Formula; Symmetry; Functional; Result
AsCrS; P2₁3; r2SCAN; magnetic moment 1.00 μB/atom
V2RuN; P63/mmc; r2SCAN; mean atomic volume 11.1 Å³ per atom
LiAlTe2; Cc; r2SCAN+rVV10; mean atomic volume 29.7 Å³ per atom
AgTiZn; P6₃/mmc; PBEsol; calculated E_g 0.00 eV